DFT results

rVV10 predicts that a Br-on-Te substitution (site 2 of 2) in Pt3SSe3Te2 (space group Cm) (1 in 12) has a D(E) averaged from about 0.4 eV below to about 0.4 eV above E_F of 0.346 states/eV per atom. BEEF-vdW gives a neutral N interstitial in Zr4NbCN4 (space group Cm) (30-atom cell) a D(E) averaged from about 0.4 eV below to about 0.4 eV above E_F of 0.323 states/eV per atom. HSE predicts that a Ge-on-P substitution in Al2PBi (space group I-42d) (1 in 8) (remark: doubtful: it includes the strain energy of another functional's geometry) has a ΔE_sub of 2.0 eV. HSE predicts that the (1 0 0) surface plane of Sc2BiO (space group P4/nmm) (10.5 Å film) has a D(E) averaged from about 0.2 eV below to about 0.2 eV above E_F of 0.395 states/eV per atom. PBEsol+DMFT gives the (11-20) surface plane of RhCo2Ni (space group P3m1) (3.8 Å film) a largest paramagnetic-state d-shell local moment at long times of 1.545 μ_B, a largest instantaneous d-electron local moment of 1.880 μ_B and a quasiparticle mass renormalisation of 3.851. HSE gives the (0 1 0) surface plane of In2AlSb3 (space group Imm2) (20.3 Å film) a surface formation energy of 0.4 J/m2. SevenNet-l3i5 (machine-learned potential) predicts that the (1 1 0) surface plane of Zr4Zn3Al (space group P4/mmm) (4.3 Å film) has a surface formation energy of 1.3 J/m2. HSE gives a neutral Ni interstitial in SrMoNiP2 (space group I-4m2) (25-atom cell, from the pure elements) (remark: doubtful: it includes the strain energy of another functional's geometry) an E_f of 1.2 eV. HSE06+D3(BJ) gives a two-dimensional crystal of InGa2TeSe2 (space group Cm) (1 layer) a computed minimum vertical band gap of 2.040 eV and a directionally averaged hole effective mass (harmonic mean) of 0.247 m0. N12 gives a Si-on-As substitution in La4SnAsS2 (space group P2/m) (1 in 4) a D(E) averaged from about 0.4 eV below to about 0.4 eV above E_F of 0.494 states/eV per atom. MACE-MPA-0+D3(BJ) (machine-learned potential) predicts that ordered Na0.5Li0.5BeP (space group P-3m1) has a G_H of 50.23 GPa, a VRH-averaged elastic modulus E of 123.5 GPa, a c11 of 222.9 GPa, a c12 of 51.03 GPa, a c13 of 37.91 GPa and a c33 of 76.47 GPa. GGA-PBEsol gives AgFeF4 (space group Cmcm) (remark: not the ground state) a max. atomic spin moment m_s of 3.994 μ_B.